Computed values

trigonal MnS2Se4Ta2 (No. 156) (spins alternating (10-10) planes) was studied in rev-vdW-DF2, where its density of states within about 0.4 eV of the Fermi energy equals 0.523 states/eV per atom, its highest spin magnetic moment among all atomic sites equals 2.728 μ_B and its energy relative to the FM-initialized state equals -309.0 meV per Mn atom.
triclinic HfO2TiZr2 (No. 1) was studied in DFT-r2SCAN, where its density of states within about 0.4 eV of the Fermi energy equals 0.325 states/eV per atom and its energy relative to the Pm ordering with 46% unlike pairs equals -1.244 meV atom⁻¹.